crystal	theory	remark	static dielectric constant	electronic dielectric constant
La₂O₃ in the amorphous state	r²SCAN on r²SCAN+rVV10 cells	a learned potential made the glass	26.45	4.24
amorphous SiOₓ with x = 1.5	r²SCAN on r²SCAN+rVV10 cells	the glass is a bond-switching model	4.45	2.58
amorphous SiOₓ with x = 1.75	r²SCAN on r²SCAN+rVV10 cells	the glass is a bond-switching model	4.16	2.35
MgAl₂O₄ in the amorphous state	r²SCAN on r²SCAN+rVV10 cells	a learned potential made the glass	8.49	2.79
CaMgSi₂O₆ in the amorphous state	r²SCAN on r²SCAN+rVV10 cells	a learned potential made the glass	7.91	2.63
ZrO₂ in the amorphous state	r²SCAN on r²SCAN+rVV10 cells	a learned potential made the glass	21.48	4.61